1. (2×1)-reconstructed Si(100) surface with each dimer atom capped by a single H, band of the skeletal bend at N bonded to two C and Hf (mixed with the skeletal bend at Hf bonded to three N and Si; Hf-N stretch of N bonded to two C and Hf; the lower in wavenumber of 2 such; one mode per cell) at the reacting site after the step Si-H* + Hf(NEtMe)4 → Si-Hf(NEtMe)3* + HNEtMe, 1.2 nm² per periodic cell: rev-vdW-DF2 (remark: not checked against measurements; the product may have lower forms) IR intensity per cell from the dynamic dipole normal to the surface 1.5 km/mol
2. α-cristobalite SiO2(101) with 4.9 single silanols per nm², band of the rock of CH3 bonded to N (the 2nd highest in wavenumber of 4 such; one mode per cell) at the reacting site after the step O-H* + SiMe2(NMe2)2 → O-SiMe2(NMe2)* + HNMe2, 1.6 nm² cell: r2SCAN+rVV10 (remark: not checked against measurements; the product may have lower forms) IR intensity per cell from the dynamic dipole normal to the surface 5.1 km/mol